First-principles data

Calculations on Cd2Zn3Se4Te (Imm2) (+3% biaxial strain in the (001) plane) with revPBE yield a theoretical smallest valence-to-conduction band gap at the same k-point of 0.580 eV. With LDA, we obtain for hexagonal AlNbSe2Te2 (P-6m2) a theoretical band gap Eg of 0.00 eV. Calculations on Li2MnTa3O8 (R3m) (+3% uniaxial strain along [0001], other dimensions held) with PBEsol yield an average DOS within approximately ±0.4 eV of the Fermi level of 0.293 states/eV per atom, a spin polarization near EF of 5.56 %, a largest atomic spin magnetic moment of 4.171 μB, an E(ε) − E(0) of 4.311 meV atom⁻¹ and a uniaxial normal stress (compression negative) of 4.476 GPa. With LDA (VWN), we obtain for Zr2CO (P63/mmc) a theoretical band gap Eg of 0.00 eV. Calculations on tetrataenite (NiFe) (+1% equibiaxial strain in (001)) with PBE yield a (001) out-of-plane strain of -0.995 %. With SevenNet-0 (machine-learned potential), we obtain for monoclinic IrPdNi2Ge4 (Pm) an average volume per atom of 15.0 Å³ per atom. Calculations on cubic K2SeBr6 (potassium hexabromoselenate) (Fm-3m) (ε = +1% along [110], all other strain components zero) with rSCAN (remark: doubtful) yield a directionally averaged hole effective mass (harmonic mean) of 1.087 mₑ. Calculations on tetragonal WTaCuAl5 (P4/mmm) with EAM (force field) yield an average volume per atom of 16.1 Å³ per atom.